- CrPt₆Au (P4/mmm), neutral chromium monovacancy, 32-atom host supercell: PBEsol (remark: doubtful) total spin moment m_s of the cell 5.639 μB
- KAt (Fm-3m), neutral astatine monovacancy, 32-atom host supercell: r2SCAN average outward displacement of the defect's nearest neighbors -0.038 Å, maximum host-atom displacement 0.038 Å
- CaTiF₆(100) (C2/m), 8.2-Å-thick slab: optB88-vdW electron affinity χ 4.90 eV
- rock-salt TiC (Fm-3m), S substituting for C, 1 in 27: r2SCAN DOS near E_F (about ±0.4 eV) 0.171 states/eV per atom
- ZrWMoN₂(010) (Cc), 5.2-Å-thick slab: PBEsol DOS near E_F (about ±0.2 eV) 0.527 states/eV per atom
- zircon-type ZrSiO₄, oxygen-site hydrogen, 1 out of 24: r2SCAN+rVV10 energy of substitution 6.87 eV
- MgAuF₅ (P-1), neutral gold monovacancy, 28-atom host supercell: r2SCAN total spin moment m_s of the cell 1 μB, max. atomic spin moment m_s 0.555 μB
- ScIn₂Se₄ (R-3m), ultrathin sheet, 2 layers thick: HSE06+D3(BJ) theoretical electronic band gap 0.00 eV
- Au₁₂AgIn₃ (Amm2), neutral antisite gold on the indium sublattice (site 2 of 2), 32-atom host supercell: HSE12s DOS near E_F (about ±0.4 eV) 0.249 states/eV per atom
- YRh₂Bi₂ (Pmmn), neutral bismuth monovacancy (10-fold site), 30-atom host supercell: r2SCAN+SOC DOS near E_F (about ±0.4 eV) 0.562 states/eV per atom
- trirutile-type MgBi₂O₆(001), 19.6-Å-thick slab: r2SCAN electron affinity χ 6.49 eV
- Sc₃CoIn (P6₃/mmc): GAM DOS near E_F (about ±0.2 eV) 0.997 states/eV per atom
- fluorite-type RaF₂(110), 4.5-Å-thick slab: PBEsol electron affinity χ 1.11 eV
- RuCo₂Ni₃Al₆(100) (P2/m), 6.0-Å-thick slab: PBEsol surface energy per unit area 2.21 J/m^2
- Pd₂ZrSi₂ (I4/mmm): MS-B86bl DOS near E_F (about ±0.4 eV) 0.489 states/eV per atom
- La₂TaN₃O (Immm): r2SCAN (remark: doubtful) m_e* 0.31 m₀
- SrHfP₂(11-20) (R3m), 7.6-Å-thick slab: r2SCAN+SOC (remark: doubtful: it includes the strain energy of another functional's geometry) surface energy per unit area 0.95 J/m^2
- W2Se3Te (P2/m), sheet, 1 layer: r2SCAN+D3(BJ) energy of cleavage 0.46 J/m^2
- NaCd₄As₃(11-20) (R-3m), 11.1-Å-thick slab: LDA (remark: doubtful: it includes the strain energy of another functional's geometry) surface energy per unit area 0.59 J/m^2
- Ge3ZnO4 (Pm): r2SCAN+rVV10 hole effective mass (harmonic mean over directions) 0.633 m₀, highest zone-center phonon frequency of the computed cell 660.9 1/cm
- V₂GaC (R3m): MS-B86bl DOS near E_F (about ±0.4 eV) 0.527 states/eV per atom
- ScHfIrRh (F-43m), neutral antisite iridium on the hafnium sublattice, 32-atom supercell, referenced to the pure elements: r2SCAN+SOC (remark: doubtful: it includes the strain energy of another functional's geometry) energy of formation 1.95 eV
- Mg₂Pd₃Cu₃ (Pmmm), neutral antisite magnesium on the copper sublattice (next to 4 Cu, 4 Mg and 4 Pd), 32-atom host supercell: HSE06 DOS near E_F (about ±0.4 eV) 0.180 states/eV per atom
- Sr₂Ni₄SiGe (P2₁/m): PET-OMat-S (machine-learned potential) shear modulus (VRH average) 26.28 GPa, modulus of elasticity (Hill average) 69.41 GPa, highest zone-center phonon frequency of the computed cell 378.4 1/cm, Hill-averaged Poisson ratio 0.321, aggregate compressional wave velocity V_P 4.218 km/s, v_t (polycrystal) 2.167 km/s